First-principles data

formula, symmetry, case, functional, cutoff frequency for 50% of the phonon heat transport in 100 nm grains [cm^-1], cutoff frequency for 90% of the phonon heat transport in 100 nm grains [cm^-1]
trigonal BiGeSbO6, "P312, no. 149", calculated at 300 K, DFT (r2SCAN), 101, 350
rhombohedral Ba3WO6, "R-3, no. 148", calculated at 300 K, DFT (r2SCAN), 40, 128
tetragonal LaVO4, "I4_1/a, no. 88", calculated at 600 K, DFT (r2SCAN), 79, 371
monoclinic YbNbO4, "C2/c, no. 15", calculated at 300 K, DFT (r2SCAN), 84, 367
hexagonal Ca2NI, "P6_3/mmc, no. 194", calculated at 600 K, DFT (r2SCAN), 80, 220
orthorhombic RhPTe, "Pbca, no. 61", calculated at 600 K, DFT (r2SCAN), 86, 136
tetragonal AgAl5Te8, "P-42m, no. 111", calculated at 600 K, r2SCAN+rVV10, 41, 89
tetragonal BaNd2PdO5, "P4/mbm, no. 127", calculated at 300 K, DFT (r2SCAN), 91, 319
Zr2Pt2AlBi, I-42d, at 300 K, DFT (r2SCAN), 58, 108
arsenopyrite-type RuSbS, -, calculated at 600 K, DFT (r2SCAN), 87, 149
Ca2Zn2P3, C2/m, at 300 K, DFT (r2SCAN), 70, 178
Ag2SiTe3, Cmc21, at 300 K, r2SCAN+rVV10, 23, 91